According to a learned potential, harmonic, on a structure that the potential relaxed and DFT didn't, epsilon-Au3In (element: Au) has a MLIP-predicted lowest ω_opt(Γ) (< 0 if imaginary) of 50 cm-1, an ω_max(Γ) (MLIP, no LO-TO splitting) of 160 cm-1, a lowest phonon frequency at cell-doubling wavevectors from a machine-learning potential (negative if imaginary) of 33 cm-1, a most negative phonon frequency (MLIP, 0 if no imaginary modes) of 0 cm-1, a highest phonon wavenumber calculated with a machine-learning force field of 160 cm-1 and a first moment of the normalised phonon DOS from a machine-learned potential of 88 cm-1.
At the r2SCAN+rVV10 level, CsMo3S3 in P63/m shows a magnetic moment per atom of 0.00 μB/atom.
Experimentally, Li2BeF4 (rhombohedral, R-3) has a size of the birefringence of 0.006 and a refractive index of 1.3. According to r2SCAN, of the electrons alone, at long wavelengths, Li2BeF4 in Pnma has a birefringence magnitude of 0.009 and an index of refraction (n) of 1.386.
At the PBE level, AgYTe2 in P-42_1m shows a ΔHf of -0.93 eV/atom.